{"compound": "Ga₂AlPSb₂", "space_group": "P1", "system": "point defect Sn_Sb (site 4 of 4), substituted fraction x = 1/12", "method": "DFT (r2SCAN)", "computed largest Eg near the Fermi energy [eV]": 0.473, "computed ε(lowest unoccupied) − ε(highest occupied) [eV]": 0.000}
{"compound": "Rb₂CrCl₄ (rubidium tetrachlorochromate(II))", "space_group": "I4/mmm", "method": "hybrid DFT (HSE06)", "remark": "doubtful", "computed energy gap [eV]": 0.79}